Calculated properties

At the r2SCAN+rVV10 level, the reaction SiMe3(NMe2) → SiMe3* + NMe2* (SiMe3(NMe2) = (dimethylamino)trimethylsilane) on bare (101̄0) face of ruthenium (0.92 nm² surface unit cell) (remark: r2SCAN+rVV10's magnetism here may be an artefact) shows a Bader partial charge on the reacting Ru atom in the transition-state structure of 0.01 e, a Bader partial charge on the reacting Si atom in the transition-state structure of 2.42 e and a Bader partial charge on the reacting N atom in the transition-state structure of -1.23 e.